Relaxed structures from a DFT study of these cases:
- H2O adsorbed on a full inhibitor layer of butylphosphonic acid (bound by BuPO3H2 → PC4H10O3* + H*; 2.8 per nm²) on wurtzite CoO(0001) with 5.7 bridging OH per nm² (a model of cobalt's native oxide)
- the reaction C4H9O3P* + H* + H2O → BuPO3H2 + OH* at a full inhibitor layer of butylphosphonic acid (bound by BuPO3H2 → PC4H10O3* + H*; 2.8 per nm²) on wurtzite CoO(0001) with 5.7 bridging OH per nm² (a model of cobalt's native oxide)

They can include metastable forms and reference structures, such as a clean host or a free molecule. Learned potentials proposed many of the starting structures, and made any amorphous part.

A slab (C16Co48H60O68P4), relaxed in r2SCAN+rVV10 with the first 40 atoms held:
196
Lattice="12.7368 0 0 -6.3684 11.0304 0 0 0 30" pbc="T T F"
H 1.754 0.906 6
H 8.122 0.905 6.001
H 0.161 3.662 6
H 6.529 3.664 6.001
H -1.429 6.42 6.001
H 4.937 6.42 6
H -3.023 9.176 6.001
H 3.343 9.177 6.001
O 1.616 0.841 6.953
O 7.983 0.842 6.953
O 4.662 0.851 7.036
O 11.029 0.853 7.035
O 0.023 3.599 6.952
O 3.07 3.609 7.035
O 6.391 3.6 6.953
O 9.437 3.61 7.036
O -1.568 6.356 6.953
O 1.477 6.366 7.035
O 4.799 6.357 6.953
O 7.845 6.368 7.035
O -3.161 9.113 6.953
O -0.115 9.124 7.035
O 3.206 9.114 6.953
O 6.253 9.125 7.036
Co -0.131 1.685 7.573
Co 6.237 1.686 7.574
Co -1.722 4.443 7.574
Co 4.645 4.444 7.575
Co -3.314 7.199 7.574
Co 3.053 7.201 7.575
Co -4.906 9.958 7.574
Co 1.461 9.959 7.574
Co 3.227 1.888 7.74
Co 9.595 1.89 7.74
Co 1.635 4.645 7.739
Co 8.002 4.647 7.74
Co 0.044 7.403 7.741
Co 6.411 7.405 7.74
Co -1.549 10.16 7.74
Co 4.818 10.162 7.739
O -0.026 1.855 9.528
O 6.355 1.85 9.526
O -1.651 4.608 9.535
O -3.214 7.348 9.526
O 3.119 7.336 9.543
O -4.795 10.119 9.532
O 4.703 4.592 9.554
O 1.538 10.105 9.552
O 3.125 1.84 9.681
O 9.479 1.85 9.667
O 1.509 4.554 9.67
O 7.908 4.562 9.679
O -0.048 7.333 9.678
O 6.266 7.324 9.664
O -1.587 10.054 9.683
O 4.727 10.083 9.671
Co 1.511 0.906 10.249
Co 4.764 0.914 10.176
Co 11.11 0.945 10.203
Co 6.279 3.667 10.245
Co 7.917 6.442 10.208
Co -3.236 9.166 10.217
Co 3.101 9.158 10.228
Co 6.36 9.183 10.239
Co 7.9 0.898 10.268
Co -0.114 3.672 10.302
Co 3.116 3.7 10.324
Co 9.543 3.696 10.339
Co -1.65 6.413 10.289
Co 1.541 6.402 10.308
Co 4.668 6.406 10.281
Co 0.01 9.148 10.374
O 4.743 0.89 12.117
O 11.064 0.938 12.132
O 7.854 6.46 12.138
O 1.558 0.862 12.224
O 7.966 0.894 12.227
O -0.147 3.64 12.224
O 6.25 3.626 12.212
O -1.65 6.448 12.22
O 1.517 6.352 12.224
O 3.201 9.148 12.198
O -3.183 9.169 12.182
O 6.383 9.174 12.183
O 3.056 3.694 12.287
O 9.507 3.718 12.274
O 4.721 6.407 12.263
O 0.047 9.122 12.344
Co 4.777 10.125 12.721
Co -0.044 1.828 12.762
Co 3.155 1.821 12.764
Co 6.338 1.794 12.787
Co 7.835 4.616 12.837
Co -3.247 7.321 12.762
Co 3.087 7.294 12.808
Co -1.573 10.09 12.755
Co 4.676 4.569 12.874
Co 6.319 7.357 12.903
Co -4.773 10.062 12.851
Co 1.65 10.096 12.863
Co 9.562 1.87 12.98
Co -1.713 4.642 13.133
Co 1.439 4.557 13.095
Co -0.024 7.263 13.157
O -0.127 5.441 14.114
O 8.141 2.892 14.337
O 2.286 7.557 14.581
O 5.325 10.37 14.619
O 3.573 1.722 14.731
O 7.532 5.471 14.671
O 6.11 1.382 14.783
O -0.188 1.732 14.755
H 8.817 3.4 14.847
O -3.383 7.232 14.794
O 6.125 7.919 14.834
O -4.406 9.79 14.844
O -1.801 10.437 14.774
O 10.073 1.226 14.884
H 7.472 2.515 14.936
O 5.036 4.626 14.87
H 5.888 8.879 14.902
H -3.455 10.043 14.941
O 1.75 10.597 14.884
H 7.337 0.16 15.005
H 8.91 0.202 14.956
H 2.514 3.026 15.043
O 1.722 3.6 14.954
O 9.929 4.769 15.009
H 5.992 4.864 14.957
O -0.805 7.953 15.004
H -4.389 8.826 15.015
H 0.964 2.985 15.08
H -0.148 5.448 15.074
H -1.722 7.591 15.066
H -0.95 8.918 15.066
P 11.491 0.733 15.24
P 4.73 0.875 15.248
P 8.88 5.848 15.307
H 4.575 5.357 15.368
H 5.429 7.448 15.371
P 2.791 7.383 16.008
O 4.16 6.757 16.139
H 2.325 9.466 16.113
H 1.541 5.444 16.416
O 2.803 8.825 16.688
C 1.612 6.404 16.939
H 0.64 6.903 16.859
C 11.621 0.588 17.022
C 4.729 0.866 17.042
H 7.043 4.486 17.071
C 8.594 5.979 17.077
H -0.221 10.263 17.129
H -0.065 0.368 17.242
H 7.938 6.844 17.224
H -1.108 2.732 17.33
H 4.668 10.744 17.326
H 3.821 0.345 17.361
H 6.855 0.818 17.385
H 4.644 1.903 17.381
H 8.626 3.869 17.528
C 5.979 0.2 17.619
H 10.076 1.968 17.585
H -3.191 6.196 17.574
C 7.944 4.72 17.65
C 11.151 1.842 17.757
H 2.992 5.692 18.426
C 2.008 6.171 18.394
H 0.874 4.357 18.585
H 2.115 7.13 18.913
H 5.904 3.462 19.07
C 7.558 4.855 19.118
C 0.993 5.302 19.128
H 0.014 5.794 19.1
C -0.459 11.009 19.124
H 6.916 5.733 19.238
H 1.072 9.473 19.175
C 11.425 1.785 19.255
H -0.229 1.75 19.422
H -1.297 10.341 19.35
H 8.046 0.064 19.48
H 7.445 2.719 19.493
H 5.69 0.928 19.623
C 6.833 3.617 19.625
H -1.542 3.913 19.597
H 11.024 0.849 19.66
H 8.456 5.04 19.718
C 0.837 10.42 19.666
H 9.734 2.973 19.896
C 10.821 2.968 19.998
H 2.356 4.511 20.616
C 1.392 5.023 20.571
H 6.581 3.695 20.684
H 0.782 10.243 20.741
H -1.683 2.94 21.064
H 0.656 4.398 21.079
H 1.488 5.953 21.136

A slab (C16Co48H62O69P4), relaxed in r2SCAN+rVV10 with the first 40 atoms held:
199
Lattice="12.7368 0 0 -6.3684 11.0304 0 0 0 30" pbc="T T F"
H 1.754 0.906 6
H 8.122 0.905 6.001
H 0.161 3.662 6
H 6.529 3.664 6.001
H -1.429 6.42 6.001
H 4.937 6.42 6
H -3.023 9.176 6.001
H 3.343 9.177 6.001
O 1.616 0.841 6.953
O 7.983 0.842 6.953
O 4.662 0.851 7.036
O 11.029 0.853 7.035
O 0.023 3.599 6.952
O 3.07 3.609 7.035
O 6.391 3.6 6.953
O 9.437 3.61 7.036
O -1.568 6.356 6.953
O 1.477 6.366 7.035
O 4.799 6.357 6.953
O 7.845 6.368 7.035
O -3.161 9.113 6.953
O -0.115 9.124 7.035
O 3.206 9.114 6.953
O 6.253 9.125 7.036
Co -0.131 1.685 7.573
Co 6.237 1.686 7.574
Co -1.722 4.443 7.574
Co 4.645 4.444 7.575
Co -3.314 7.199 7.574
Co 3.053 7.201 7.575
Co -4.906 9.958 7.574
Co 1.461 9.959 7.574
Co 3.227 1.888 7.74
Co 9.595 1.89 7.74
Co 1.635 4.645 7.739
Co 8.002 4.647 7.74
Co 0.044 7.403 7.741
Co 6.411 7.405 7.74
Co -1.549 10.16 7.74
Co 4.818 10.162 7.739
O -0.038 1.813 9.525
O 6.351 1.85 9.523
O -1.639 4.601 9.528
O -3.236 7.362 9.514
O -4.806 10.097 9.539
O 1.557 10.117 9.549
O 4.706 4.607 9.553
O 3.118 7.343 9.554
O 3.117 1.841 9.678
O 9.505 1.863 9.675
O 1.535 4.584 9.669
O 7.928 4.562 9.68
O -0.019 7.326 9.678
O 6.261 7.337 9.672
O -1.605 10.051 9.679
O 4.72 10.085 9.678
Co 1.515 0.886 10.248
Co 4.756 0.912 10.172
Co -0.077 3.647 10.224
Co 6.285 3.675 10.225
Co -1.664 6.433 10.201
Co 7.909 6.443 10.209
Co -3.245 9.162 10.246
Co 7.912 0.917 10.254
Co 11.103 0.928 10.263
Co 3.127 3.699 10.325
Co 4.665 6.418 10.305
Co 0.013 9.162 10.331
Co 3.108 9.16 10.261
Co 6.343 9.191 10.282
Co 9.549 3.7 10.359
Co 1.562 6.413 10.363
O 4.716 0.866 12.108
O -0.038 3.551 12.14
O -1.701 6.47 12.135
O 7.86 6.457 12.13
O 1.559 0.826 12.218
O 7.96 0.94 12.208
O 11.019 0.913 12.196
O 6.269 3.644 12.181
O -3.184 9.117 12.207
O 3.186 9.147 12.241
O 6.342 9.204 12.234
O 3.05 3.672 12.282
O 9.555 3.75 12.31
O 1.529 6.374 12.294
O 4.697 6.411 12.292
O 0.019 9.116 12.292
Co 6.306 1.808 12.735
Co -0.051 1.759 12.77
Co 3.14 1.803 12.781
Co -1.551 4.641 12.82
Co 4.673 4.553 12.841
Co -1.595 10.07 12.77
Co 1.614 10.129 12.796
Co 4.748 10.123 12.85
Co 7.847 4.627 12.871
Co -3.268 7.28 12.87
Co 3.085 7.318 12.926
Co 6.321 7.349 12.9
Co -4.759 10.037 12.864
Co -0.123 7.253 13.045
Co 9.528 1.908 13.051
Co 1.453 4.546 13.116
O -0.203 5.384 14.045
O 8.122 2.978 14.34
O 7.298 5.512 14.626
O 6.058 1.424 14.707
O -0.204 1.605 14.742
O 3.497 1.584 14.74
O 4.954 4.385 14.831
O -3.551 7.199 14.829
O 2.51 7.592 14.807
O 6.182 7.946 14.81
O -4.381 9.746 14.846
O -1.712 10.374 14.797
O 1.616 10.564 14.799
H 7.254 0.19 14.891
O 10.003 1.293 14.925
H 7.409 2.562 14.859
H 5.91 4.642 14.911
O 5.081 10.317 14.871
H 8.789 0.085 14.988
H 2.489 2.986 15.05
H 8.708 3.528 14.954
O 1.716 3.584 14.956
H -0.319 5.398 15.015
O -0.182 8.071 15.019
H -4.295 8.769 14.989
H 5.916 8.883 14.957
H -3.453 10.046 14.969
H 0.944 3 15.115
H 0.786 8.19 15.124
H -0.601 8.956 15.066
P 4.733 0.835 15.234
P 11.389 0.776 15.332
H 4.537 5.131 15.349
H 5.595 7.366 15.369
P 8.529 5.944 15.46
O 9.503 4.775 15.561
H 4.072 9.404 16.035
O 4.408 6.535 16.138
P 3.19 7.43 16.171
H -1.807 5.333 16.362
H -0.987 6.639 16.353
O -0.963 5.729 16.682
O 3.591 8.871 16.712
H 1.483 5.991 16.861
C 4.807 0.899 17.025
H 7.307 7.252 17.041
C 11.518 0.874 17.119
H -0.993 3.032 17.089
C 7.964 6.381 17.111
H 6.932 1.169 17.216
H 6.402 4.894 17.173
H 0.08 10.518 17.155
H 4.586 1.931 17.32
C 1.99 6.83 17.348
H 4.001 0.27 17.416
H -0.192 0.609 17.392
H 10.108 2.485 17.353
H 1.229 7.605 17.491
H 10.856 0.124 17.564
C 6.17 0.464 17.568
C 11.151 2.277 17.616
H 8.849 6.676 17.686
C 7.248 5.214 17.791
H 7.933 4.361 17.858
H 3.37 5.653 18.501
C 2.574 6.382 18.686
H -1.489 4.613 19.047
H 1.016 4.949 19.028
C 6.225 0.396 19.088
C -1.392 2.448 19.118
H 6.009 6.388 19.087
H 5.245 3.986 19.242
C 6.726 5.565 19.178
H 3.044 7.229 19.198
H 1.663 10.223 19.165
H 8.316 0.927 19.281
H -0.326 2.364 19.357
H -0.825 10.645 19.442
H 5.859 1.339 19.507
H 9.722 3.839 19.469
C 7.639 0.123 19.585
H 10.848 1.627 19.648
C -1.931 3.787 19.608
C 1.506 5.758 19.579
H 7.551 5.934 19.797
H 0.723 6.498 19.777
C 6.066 4.372 19.854
H 6.784 3.559 19.995
H 7.678 0.046 20.672
H -1.725 3.94 20.67
H 2.818 4.455 20.707
H 5.657 4.631 20.832
C 2.073 5.233 20.889
H 1.292 4.806 21.52
H 2.562 6.029 21.456

A slab (C16Co48H62O69P4), relaxed in r2SCAN+rVV10 with the first 40 atoms held:
199
Lattice="12.7368 0 0 -6.3684 11.0304 0 0 0 30" pbc="T T F"
H 1.754 0.906 6
H 8.122 0.905 6.001
H 0.161 3.662 6
H 6.529 3.664 6.001
H -1.429 6.42 6.001
H 4.937 6.42 6
H -3.023 9.176 6.001
H 3.343 9.177 6.001
O 1.616 0.841 6.953
O 7.983 0.842 6.953
O 4.662 0.851 7.036
O 11.029 0.853 7.035
O 0.023 3.599 6.952
O 3.07 3.609 7.035
O 6.391 3.6 6.953
O 9.437 3.61 7.036
O -1.568 6.356 6.953
O 1.477 6.366 7.035
O 4.799 6.357 6.953
O 7.845 6.368 7.035
O -3.161 9.113 6.953
O -0.115 9.124 7.035
O 3.206 9.114 6.953
O 6.253 9.125 7.036
Co -0.131 1.685 7.573
Co 6.237 1.686 7.574
Co -1.722 4.443 7.574
Co 4.645 4.444 7.575
Co -3.314 7.199 7.574
Co 3.053 7.201 7.575
Co -4.906 9.958 7.574
Co 1.461 9.959 7.574
Co 3.227 1.888 7.74
Co 9.595 1.89 7.74
Co 1.635 4.645 7.739
Co 8.002 4.647 7.74
Co 0.044 7.403 7.741
Co 6.411 7.405 7.74
Co -1.549 10.16 7.74
Co 4.818 10.162 7.739
O -0.027 1.822 9.518
O 6.357 1.846 9.527
O -1.648 4.606 9.526
O -3.248 7.364 9.515
O -4.8 10.102 9.534
O 4.713 4.603 9.555
O 3.12 7.346 9.555
O 1.554 10.116 9.556
O 3.125 1.836 9.68
O 9.483 1.864 9.674
O 1.547 4.59 9.665
O 7.916 4.56 9.683
O -0.028 7.33 9.679
O 6.254 7.325 9.667
O -1.601 10.047 9.682
O 4.72 10.087 9.676
Co 1.519 0.887 10.247
Co 4.766 0.908 10.179
Co 11.1 0.942 10.229
Co -0.074 3.661 10.202
Co 6.281 3.665 10.247
Co -1.674 6.438 10.201
Co 7.9 6.441 10.214
Co -3.246 9.164 10.25
Co 7.906 0.91 10.284
Co 3.134 3.698 10.322
Co 4.662 6.413 10.314
Co 0.014 9.161 10.346
Co 3.107 9.162 10.265
Co 6.348 9.182 10.256
Co 9.54 3.7 10.355
Co 1.56 6.42 10.354
O 4.742 0.865 12.117
O -0.032 3.596 12.112
O -1.726 6.478 12.135
O 7.844 6.45 12.135
O 1.553 0.831 12.218
O 7.963 0.918 12.244
O 11.031 0.952 12.155
O 6.25 3.622 12.209
O -3.192 9.127 12.211
O 3.195 9.153 12.248
O 6.358 9.175 12.196
O 3.05 3.671 12.277
O 9.544 3.755 12.309
O 1.511 6.384 12.283
O 4.686 6.41 12.301
O 0.032 9.12 12.315
Co -0.04 1.804 12.741
Co 3.148 1.796 12.757
Co 6.319 1.795 12.799
Co -1.56 4.648 12.813
Co -1.596 10.068 12.768
Co 1.626 10.115 12.849
Co 4.775 10.145 12.774
Co 4.661 4.555 12.861
Co 7.832 4.62 12.867
Co -3.293 7.29 12.871
Co 3.073 7.32 12.917
Co 6.312 7.347 12.932
Co -4.781 10.038 12.874
Co 9.545 1.914 13.041
Co -0.14 7.244 13.038
Co 1.456 4.556 13.106
O -0.215 5.377 14.045
O 8.132 2.963 14.351
O 7.251 5.523 14.612
O 3.555 1.614 14.702
O -0.246 1.843 14.714
O 5.362 10.451 14.664
O 6.11 1.353 14.786
O -3.596 7.205 14.83
O 2.41 7.513 14.789
O 6.105 7.996 14.812
O -4.386 9.764 14.846
O -1.735 10.359 14.801
O 10.034 1.228 14.901
H 7.441 2.539 14.89
O 4.918 4.455 14.866
H 5.878 4.715 14.932
H 5.863 8.949 14.928
O 1.756 10.545 14.899
H 7.35 0.113 15.03
H 8.911 0.159 14.964
H 2.531 3.026 15.034
H 8.704 3.548 14.952
O 1.763 3.631 14.96
H -0.355 5.379 15.011
O -0.273 8.033 15.024
H -4.348 8.789 15.003
H -3.441 10.02 14.955
H 0.978 3.056 15.108
H 0.699 8.108 15.124
H -0.668 8.93 15.072
P 4.739 0.816 15.247
P 11.48 0.821 15.255
H 4.506 5.195 15.382
H 5.497 7.459 15.393
P 8.476 5.955 15.457
O 9.442 4.779 15.561
O 4.374 6.66 16.212
P 3.033 7.345 16.179
H 2.658 9.449 16.25
H -1.884 5.279 16.361
H -1.063 6.579 16.362
H 1.52 5.612 16.606
O -1.04 5.669 16.689
O 3.183 8.82 16.781
C 11.633 0.816 17.039
C 4.676 0.885 17.036
H 7.247 7.263 17.029
H -1.001 2.978 17.122
C 7.907 6.395 17.105
H 2.526 0.743 17.159
H 6.361 4.892 17.172
C 1.881 6.449 17.211
H -0.056 0.599 17.272
H 4.764 1.944 17.305
H 5.566 0.381 17.428
H 10.138 2.326 17.389
H 1.012 7.085 17.4
H -3.017 10.243 17.36
H 4.666 11.022 17.44
C 3.402 0.275 17.622
C 11.197 2.165 17.621
H 8.792 6.695 17.677
C 7.199 5.227 17.792
H 7.893 4.383 17.873
H 3.334 5.302 18.303
C 2.46 5.924 18.522
H 1.042 4.32 18.631
C 3.324 0.421 19.137
C 11.411 2.28 19.125
H -1.517 4.436 19.128
H 5.936 6.401 19.067
H 2.82 6.752 19.143
H 5.191 3.995 19.232
C 6.66 5.585 19.171
H 1.179 0.142 19.308
H -0.251 2.234 19.342
C 1.424 5.109 19.289
H 3.31 1.486 19.396
H 0.561 5.745 19.513
H -4.256 9.689 19.486
H 4.234 0.009 19.587
H 10.96 1.418 19.63
H 9.739 3.585 19.561
C -1.91 3.576 19.674
C -4.267 10.757 19.72
C 6.002 4.391 19.849
H 7.476 5.966 19.796
H 6.722 3.583 20.004
H 2.816 3.838 20.362
C 1.974 4.503 20.57
H -1.684 3.706 20.734
H 5.58 4.654 20.82
H -4.311 10.861 20.805
H 1.213 3.923 21.096
H 2.333 5.278 21.252

A slab (C16Co48H60O68P4), relaxed in r2SCAN+rVV10 with the first 40 atoms held:
196
Lattice="12.7368 0 0 -6.3684 11.0304 0 0 0 30" pbc="T T F"
H 1.754 0.906 6
H 8.122 0.905 6.001
H 0.161 3.662 6
H 6.529 3.664 6.001
H -1.429 6.42 6.001
H 4.937 6.42 6
H -3.023 9.176 6.001
H 3.343 9.177 6.001
O 1.616 0.841 6.953
O 7.983 0.842 6.953
O 4.662 0.851 7.036
O 11.029 0.853 7.035
O 0.023 3.599 6.952
O 3.07 3.609 7.035
O 6.391 3.6 6.953
O 9.437 3.61 7.036
O -1.568 6.356 6.953
O 1.477 6.366 7.035
O 4.799 6.357 6.953
O 7.845 6.368 7.035
O -3.161 9.113 6.953
O -0.115 9.124 7.035
O 3.206 9.114 6.953
O 6.253 9.125 7.036
Co -0.131 1.685 7.573
Co 6.237 1.686 7.574
Co -1.722 4.443 7.574
Co 4.645 4.444 7.575
Co -3.314 7.199 7.574
Co 3.053 7.201 7.575
Co -4.906 9.958 7.574
Co 1.461 9.959 7.574
Co 3.227 1.888 7.74
Co 9.595 1.89 7.74
Co 1.635 4.645 7.739
Co 8.002 4.647 7.74
Co 0.044 7.403 7.741
Co 6.411 7.405 7.74
Co -1.549 10.16 7.74
Co 4.818 10.162 7.739
O -0.026 1.855 9.528
O 6.354 1.851 9.527
O -1.65 4.607 9.533
O -3.214 7.349 9.526
O 3.12 7.337 9.544
O -4.796 10.12 9.532
O 4.704 4.593 9.553
O 1.539 10.107 9.551
O 3.123 1.841 9.681
O 9.48 1.851 9.667
O 1.511 4.557 9.67
O 7.908 4.561 9.679
O -0.048 7.333 9.678
O 6.269 7.326 9.665
O -1.588 10.055 9.683
O 4.727 10.084 9.671
Co 4.762 0.914 10.176
Co 11.111 0.945 10.203
Co 6.279 3.668 10.246
Co 7.919 6.44 10.209
Co -3.237 9.167 10.218
Co 3.101 9.16 10.229
Co 6.36 9.185 10.241
Co 1.51 0.907 10.252
Co 7.9 0.9 10.268
Co -0.112 3.673 10.299
Co 3.117 3.7 10.324
Co 9.542 3.697 10.339
Co -1.651 6.413 10.287
Co 1.54 6.404 10.311
Co 4.67 6.408 10.279
Co 0.01 9.15 10.372
O 4.737 0.891 12.117
O 11.061 0.937 12.132
O 7.852 6.46 12.138
O 1.553 0.864 12.227
O 7.961 0.894 12.226
O -0.146 3.64 12.22
O 6.248 3.63 12.213
O -1.655 6.442 12.218
O 1.515 6.356 12.227
O -3.185 9.171 12.183
O 3.2 9.151 12.199
O 6.381 9.175 12.186
O 3.056 3.695 12.287
O 9.507 3.72 12.275
O 4.72 6.41 12.261
O 0.041 9.123 12.34
Co 4.776 10.125 12.726
Co -0.049 1.83 12.765
Co 3.151 1.823 12.768
Co 6.333 1.796 12.781
Co 7.834 4.616 12.841
Co -3.249 7.322 12.76
Co 3.088 7.297 12.811
Co -1.577 10.093 12.759
Co 4.673 4.573 12.875
Co 6.318 7.358 12.906
Co -4.774 10.064 12.854
Co 1.645 10.095 12.861
Co 9.558 1.871 12.978
Co -1.713 4.637 13.134
Co 1.439 4.559 13.094
Co -0.032 7.262 13.149
O -0.13 5.438 14.113
O 8.139 2.9 14.335
O 2.3 7.558 14.586
O 5.326 10.373 14.625
O 3.568 1.718 14.736
O 7.529 5.477 14.671
O 6.107 1.391 14.775
O -0.206 1.741 14.757
O -3.382 7.235 14.791
O 6.115 7.918 14.836
O -4.402 9.788 14.846
O -1.794 10.439 14.779
O 10.059 1.217 14.876
H 7.468 2.52 14.929
H 8.814 3.405 14.85
O 1.719 3.596 14.949
O 5.033 4.634 14.871
H 5.88 8.879 14.907
H -3.454 10.049 14.944
O 1.74 10.59 14.881
H 7.331 0.157 15
H 8.902 0.193 14.952
H 2.509 3.019 15.042
O 9.922 4.771 15.022
H 5.99 4.873 14.957
O -0.802 7.952 14.998
H -4.373 8.822 15.011
H 0.957 2.986 15.08
H -0.154 5.451 15.073
H -1.72 7.593 15.061
H -0.944 8.918 15.064
P 11.479 0.736 15.241
P 4.732 0.879 15.249
P 8.876 5.854 15.31
H 4.572 5.36 15.374
H 5.425 7.447 15.379
P 2.788 7.376 16.017
H 2.314 9.457 16.124
O 4.157 6.753 16.164
H 1.543 5.433 16.39
O 2.788 8.817 16.703
H 0.623 6.884 16.815
C 1.595 6.39 16.92
C 11.593 0.607 17.026
C 4.748 0.878 17.044
H 7 4.545 17.069
C 8.581 6.006 17.078
H -0.111 10.356 17.121
H 7.945 6.889 17.21
H -0.09 0.427 17.262
H -1.223 2.755 17.306
H 4.666 10.746 17.331
H 3.872 0.312 17.377
H 6.875 0.95 17.361
H 4.613 1.911 17.38
C 6.04 0.284 17.609
H 9.99 1.933 17.555
H 8.558 3.904 17.576
H -3.204 6.205 17.58
C 11.067 1.852 17.74
C 7.892 4.772 17.663
H 2.937 5.688 18.449
C 1.945 6.148 18.386
H 0.839 4.31 18.505
H 2.012 7.102 18.92
H -0.067 5.723 19.009
C 6.005 0.065 19.116
H 5.783 3.605 19.054
C 7.474 4.952 19.117
C 0.92 5.248 19.068
H 1.324 9.731 19.145
C 11.326 1.824 19.242
H 6.857 5.853 19.2
H -0.33 1.835 19.422
H -1.129 10.35 19.354
H 8.122 0.376 19.463
H 7.289 2.833 19.547
H -1.729 3.947 19.549
H 5.698 0.992 19.612
C 6.698 3.75 19.634
C 0.991 10.643 19.646
H 10.956 0.879 19.655
H 8.361 5.124 19.736
H 9.581 2.955 19.843
C 10.666 2.993 19.96
C 1.266 4.952 20.52
H 2.236 4.455 20.595
H 6.416 3.865 20.682
H 0.963 10.452 20.72
H 10.885 2.991 21.029
H 0.522 4.305 20.987
H 1.323 5.873 21.105

A slab (C16Co48H60O68P4), relaxed in r2SCAN+rVV10 with the first 40 atoms held:
196
Lattice="12.7368 0 0 -6.3684 11.0304 0 0 0 30" pbc="T T F"
H 1.754 0.906 6
H 8.122 0.905 6.001
H 0.161 3.662 6
H 6.529 3.664 6.001
H -1.429 6.42 6.001
H 4.937 6.42 6
H -3.023 9.176 6.001
H 3.343 9.177 6.001
O 1.616 0.841 6.953
O 7.983 0.842 6.953
O 4.662 0.851 7.036
O 11.029 0.853 7.035
O 0.023 3.599 6.952
O 3.07 3.609 7.035
O 6.391 3.6 6.953
O 9.437 3.61 7.036
O -1.568 6.356 6.953
O 1.477 6.366 7.035
O 4.799 6.357 6.953
O 7.845 6.368 7.035
O -3.161 9.113 6.953
O -0.115 9.124 7.035
O 3.206 9.114 6.953
O 6.253 9.125 7.036
Co -0.131 1.685 7.573
Co 6.237 1.686 7.574
Co -1.722 4.443 7.574
Co 4.645 4.444 7.575
Co -3.314 7.199 7.574
Co 3.053 7.201 7.575
Co -4.906 9.958 7.574
Co 1.461 9.959 7.574
Co 3.227 1.888 7.74
Co 9.595 1.89 7.74
Co 1.635 4.645 7.739
Co 8.002 4.647 7.74
Co 0.044 7.403 7.741
Co 6.411 7.405 7.74
Co -1.549 10.16 7.74
Co 4.818 10.162 7.739
O -0.025 1.856 9.528
O 6.354 1.851 9.526
O -1.649 4.608 9.534
O -3.214 7.348 9.527
O 3.119 7.337 9.543
O -4.794 10.12 9.532
O 4.703 4.593 9.553
O 1.537 10.108 9.551
O 3.124 1.839 9.681
O 9.481 1.851 9.667
O 1.511 4.556 9.67
O 7.908 4.562 9.679
O -0.048 7.333 9.678
O 6.269 7.325 9.664
O -1.586 10.053 9.683
O 4.727 10.085 9.671
Co 4.763 0.912 10.177
Co 11.111 0.946 10.204
Co 6.278 3.669 10.245
Co 7.918 6.44 10.211
Co -3.235 9.167 10.219
Co 3.101 9.161 10.226
Co 6.361 9.185 10.239
Co 1.511 0.906 10.253
Co 7.9 0.901 10.267
Co -0.111 3.673 10.301
Co 3.116 3.698 10.324
Co 9.543 3.697 10.338
Co -1.65 6.413 10.289
Co 1.54 6.403 10.31
Co 4.67 6.408 10.279
Co 0.011 9.149 10.375
O 4.738 0.888 12.117
O 11.061 0.94 12.133
O 7.85 6.461 12.14
O 1.555 0.863 12.228
O 7.965 0.897 12.225
O -0.146 3.638 12.223
O 6.248 3.631 12.212
O -1.651 6.447 12.22
O 1.515 6.351 12.225
O -3.182 9.171 12.184
O 3.202 9.15 12.196
O 6.385 9.175 12.183
O 3.057 3.692 12.287
O 9.506 3.722 12.273
O 4.716 6.411 12.26
O 0.047 9.123 12.344
Co 4.779 10.127 12.72
Co -0.046 1.828 12.768
Co 3.154 1.821 12.771
Co 6.334 1.796 12.777
Co 7.833 4.617 12.842
Co -3.25 7.322 12.757
Co 3.082 7.299 12.808
Co -1.573 10.09 12.762
Co 4.674 4.573 12.874
Co 6.313 7.359 12.904
Co -4.772 10.062 12.856
Co 1.65 10.098 12.86
Co 9.56 1.874 12.98
Co -1.713 4.641 13.131
Co 1.439 4.557 13.097
Co -0.026 7.263 13.157
O -0.129 5.438 14.113
O 8.143 2.9 14.335
O 2.265 7.569 14.574
O 5.325 10.374 14.618
O 3.57 1.719 14.739
O 7.527 5.475 14.675
O 6.109 1.396 14.771
O -0.193 1.736 14.762
O -3.391 7.241 14.789
O 6.1 7.914 14.835
O -4.403 9.787 14.848
O -1.79 10.442 14.781
O 10.069 1.227 14.883
H 7.467 2.523 14.926
H 8.815 3.407 14.851
O 5.029 4.635 14.87
H 5.872 8.876 14.905
H -3.459 10.058 14.949
O 1.747 10.603 14.878
H 7.338 0.17 14.995
H 8.91 0.206 14.952
H 2.515 3.025 15.043
O 1.724 3.6 14.951
O 9.925 4.78 15.011
H 5.983 4.877 14.963
O -0.813 7.954 15
H -4.362 8.821 15.008
H 0.965 2.988 15.083
H -0.157 5.443 15.072
H -1.732 7.597 15.06
H -0.95 8.92 15.07
P 11.486 0.734 15.243
P 4.737 0.882 15.25
P 8.875 5.857 15.308
H 4.559 5.36 15.366
H 5.4 7.447 15.37
P 2.759 7.384 16.004
O 4.125 6.755 16.143
H 2.305 9.47 16.112
H 1.527 5.436 16.406
O 2.767 8.823 16.692
H 0.591 6.888 16.794
C 1.566 6.405 16.916
C 11.607 0.58 17.025
C 4.761 0.883 17.045
H 7.017 4.536 17.1
C 8.595 6 17.078
H -0.101 10.357 17.11
H 7.951 6.875 17.222
H -0.077 0.377 17.251
H 4.667 10.724 17.318
H 3.885 0.319 17.384
H 6.89 0.949 17.35
H 4.631 1.916 17.381
H -1.159 2.722 17.352
H 8.595 3.891 17.537
C 6.055 0.284 17.602
H 10.035 1.93 17.586
H -3.186 6.208 17.569
C 7.931 4.755 17.665
C 11.111 1.82 17.767
C 1.91 6.202 18.389
H 2.91 5.764 18.47
H 0.856 4.338 18.571
H 1.954 7.171 18.899
H -0.101 5.744 18.995
C 6.031 0.061 19.108
H 5.884 3.55 19.129
C 7.57 4.905 19.137
C 0.899 5.303 19.092
H 1.339 9.714 19.113
C 11.372 1.752 19.266
H 6.948 5.798 19.263
H -1.109 10.352 19.35
H 8.152 0.352 19.441
H -0.283 1.724 19.442
H 7.417 2.775 19.521
H 5.736 0.989 19.61
H -1.612 3.877 19.615
C 1.017 10.624 19.625
H 10.973 0.811 19.661
C 6.828 3.685 19.663
H 8.48 5.075 19.722
H 9.668 2.926 19.899
C 10.754 2.927 20.01
C 1.227 5.084 20.562
H 6.601 3.771 20.727
H 2.207 4.613 20.676
H 0.995 10.425 20.697
H 0.49 4.444 21.05
H 10.979 2.897 21.078
H 1.255 6.033 21.101
